Simulation summary

At the r2SCAN level, Fe$_7$Sc$_4$Si (P$\bar{3}$m1) shows a formation energy from the elements of -0.3 eV per atom.
According to r2SCAN+U, FeInO$_5$Pt (Cm) has a formation energy from the elements of -1.4 eV per atom.
According to r2SCAN+U, BiFe2SbO8 (P2) has a formation energy from the elements of -1.5 eV per atom.
According to r2SCAN+rVV10, AlF$_4$SSm (P6$_3$/mmc) has a formation energy from the elements of -3.5 eV per atom.
At the r2SCAN level, HgPdSn (F$\bar{4}$3m) shows a formation energy from the elements of -0.2 eV per atom.
According to r2SCAN, Cs4AgAu3 (Im-3m) has a formation energy from the elements of -0.2 eV per atom.
According to r2SCAN+rVV10, AgP$_3$Ru$_2$ (Pnma) has a formation energy from the elements of -0.3 eV per atom.
At the r2SCAN+rVV10 level, CrHfNSe$_2$ (P$\bar{3}$m1) shows a formation energy from the elements of -1.4 eV per atom.
At the r2SCAN+U level, GaNiO$_3$ (P$\bar{1}$) shows a formation energy from the elements of -1.5 eV per atom.
At the r2SCAN level, C$_2$FeLa (Cc) shows a formation energy from the elements of -0.2 eV per atom.
At the r2SCAN level, InN$_3$NdV (Imm2) shows a formation energy from the elements of -1.0 eV per atom.
According to r2SCAN, O$_5$Sr$_3$Zr (Pnma) has a formation energy from the elements of -3.3 eV per atom.